When a neutral Pd-on-Sn antisite (8-fold site) in BaPdSn3 (I4mm) (25-atom cell, from the pure elements) is calculated with PET-MAD-S 1.6 (machine-learned potential), the formation energy is 0.39 eV.
When a v_S[0] center (6-fold site) in Bi2Sb2S3Te3 (C2/m) (30-atom supercell, referenced to the pure elements) is calculated with SevenNet-l3i5+D3(BJ) (machine-learned potential), the formation energy is 2.21 eV.
When a v_In[0] center in InAu4Sc2Mg (R-3m) (32-atom supercell, referenced to the pure elements) is calculated with r2SCAN+SOC (remark: doubtful: it includes the strain energy of another functional's geometry), the formation energy is 1.76 eV.
We ran DFT-PBEsol on an O_i[0] center in InZn2Mg5 (Fmmm) (32-atom supercell, referenced to the pure elements) and found that its formation energy is -4.17 eV.
When a Co_Pd[0] center in GaPdCoTi (I-4m2) (32-atom supercell, referenced to the pure elements) is calculated with r2SCAN-L (remark: doubtful: it includes the strain energy of another functional's geometry), the formation energy is 0.09 eV.
When a neutral Sr vacancy in Sr2FeAs2O6 (C2/m) (33-atom cell, from the pure elements) is calculated with DFT-PBEsol, the formation energy is 3.08 eV.
When a P_i[0] center in Al2InN2P (Cm) (36-atom supercell, referenced to the pure elements) is calculated with DFT-r2SCAN, the formation energy is 3.77 eV.
When a neutral Li interstitial in Ge2Si (P21) (24-atom cell, Si-rich) is calculated with DFT-r2SCAN, the formation energy is 0.58 eV.
When a v_Zn[0] center in ZnNi4U (F-43m) (24-atom supercell, referenced to the pure elements) is calculated with DFT-r2SCAN, the formation energy is 1.34 eV.
We ran DFT-HSE06 on a Ga_i[0] center in Ga2NiZr6 (P-62m) (27-atom supercell, referenced to the pure elements) (remark: doubtful: it includes the strain energy of another functional's geometry) and found that its formation energy is 0.73 eV.
When a v_Pd[0] center (6-fold site) in InPd7Sb2As2 (C2/m) (48-atom supercell, referenced to the pure elements) is calculated with DFT-HSE06 (remark: doubtful: it includes the strain energy of another functional's geometry), the formation energy is 1.81 eV.
We ran r2SCAN+rVV10 on a v_Sc[0] center in ScMg2SbO6 (R3) (40-atom supercell, referenced to the pure elements) and found that its formation energy is 14.58 eV.
When an Al_In[0] center (site 1 of 2) in AlIn2N3 (P63mc) (48-atom supercell, referenced to the pure elements) is calculated with r2SCAN+D3(BJ)-ATM, the formation energy is -3.04 eV.
We ran DFT-r2SCAN on an Au_Zn[0] center in ZnAuY2 (P4/mmm) (32-atom supercell, referenced to the pure elements) and found that its formation energy is -1.05 eV.
We ran vdW-DF-cx on a neutral B interstitial in Ta2NbN3 (P63/mmc) (48-atom cell, from the pure elements) (remark: doubtful: it includes the strain energy of another functional's geometry) and found that its formation energy is 3.06 eV.
We ran DFT-HSE06 on a v_Mg[0] center (site 1 of 3) in Ir4ZrMg3 (P4/mmm) (32-atom supercell, referenced to the pure elements) (remark: doubtful: it includes the strain energy of another functional's geometry) and found that its formation energy is 4.42 eV.
When a neutral Pd vacancy (next to 6 Au, 2 In and 4 Pd) in Pd6Au5In (Immm) (36-atom cell, from the pure elements) is calculated with r2SCAN+SOC (remark: doubtful: it includes the strain energy of another functional's geometry), the formation energy is 0.96 eV.
When a neutral N vacancy (next to 3 Hf and 3 Sc) in Sc2InHf2N5 (C2/m) (30-atom cell, from the pure elements) is calculated with MACE-MPA-0 (machine-learned potential), the formation energy is 4.14 eV.
We ran DFT-PBEsol on a v_Ga[0] center (9-fold site) in Ga3Lu5O (Fmmm) (36-atom supercell, referenced to the pure elements) and found that its formation energy is 2.49 eV.
We ran SevenNet-l3i5 (machine-learned potential) on an Al_Ga[0] center (site 2 of 7) in AlGa7AsSb7 (R3m) (48-atom supercell, referenced to the pure elements) and found that its formation energy is -0.08 eV.
We ran r2SCAN+SOC on a v_Se[0] center (3-fold site) in HfLi2K2Se4 (C2/m) (27-atom supercell, referenced to the pure elements) (remark: doubtful: it includes the strain energy of another functional's geometry) and found that its formation energy is 4.23 eV.
We ran DFT-r2SCAN on a Co_Ru[0] center in Co2Ru4NbTa (P4/mmm) (32-atom supercell, referenced to the pure elements) and found that its formation energy is 0.34 eV.
When a neutral Ta vacancy (3-fold site) in Ta3Mo3Al2C4 (P-3m1) (48-atom cell, from the pure elements) is calculated with DFT-PBEsol (remark: doubtful: the cell isn't fully relaxed), the formation energy is 3.46 eV.
When a v_Y[0] center in YMg4Ca5 (P4/mmm) (40-atom supercell, referenced to the pure elements) is calculated with SevenNet-l3i5 (machine-learned potential), the formation energy is 0.32 eV.
When a N_C[0] center in Hf2CN (R3m) (28-atom supercell, referenced to the pure elements) is calculated with OFR2 (remark: doubtful: it includes the strain energy of another functional's geometry), the formation energy is -2.44 eV.
When a S_Se[0] center (site 2 of 3) in Ge4SSe3 (P21/m) (32-atom supercell, referenced to the pure elements) is calculated with LAK (remark: doubtful: it includes the strain energy of another functional's geometry), the formation energy is -0.37 eV.
When a neutral Nb-on-Ta antisite in TiTaNbIr (F-43m) (32-atom cell, from the pure elements) is calculated with r2SCAN-L (remark: doubtful: it includes the strain energy of another functional's geometry), the formation energy is 0.08 eV.
We ran SCAN+rVV10 on a v_H[0] center in Ca2AsH (Cmcm) (32-atom supercell, referenced to the pure elements) (remark: doubtful: it includes the strain energy of another functional's geometry) and found that its formation energy is 1.36 eV.
We ran vdW-DF on a v_Ge[0] center (site 3 of 6) in Sn2Ge6SeTe7 (P1) (32-atom supercell, referenced to the pure elements) (remark: doubtful: it includes the strain energy of another functional's geometry) and found that its formation energy is -0.19 eV.
When a v_Ni[0] center (site 1 of 2) in Ni6RhFe (P-6m2) (24-atom supercell, referenced to the pure elements) is calculated with DFT-HSE06 (remark: doubtful: it includes the strain energy of another functional's geometry), the formation energy is 1.22 eV.
We ran DFT-HSE06 on an O_i[0] center in In2Ag (Fm-3m) (silver-rich, 24 atoms/cell) (remark: doubtful: it includes the strain energy of another functional's geometry) and found that its formation energy is -0.58 eV.
When an O_i[0] center in ZrCs2Se3 (Cmcm) (24-atom supercell, referenced to the pure elements) is calculated with DFT-r2SCAN, the formation energy is -1.22 eV.